## InBNP [R3m, no. 160], pressurized to 5 GPa
DFT-r2SCAN results
remark: without LO-TO splitting
top optical phonon: 972 cm-1

## strontium thioaluminate [I422, no. 97], under biaxial strain of -0.8% in the (110) plane
PBEsol+D3(BJ) results
remark: without LO-TO splitting
top optical phonon: 529 cm-1